Calculations on F_C-F_i in 4H-CSi (P6_3mc) (4H polytype, charge +1, spin 1/2, on the quasi-cubic site of C, about C1 symmetry, nucleus: Si with 1 F at 1.80 Å and 3 C at 1.83 to 1.85 Å, 3.63 Å from the atom with the most spin) with PBEsol on HSE06 geometries (remark: probably depends on the cell's size) yield a net spin on the atom (in its Voronoi cell) of 0.111 electrons.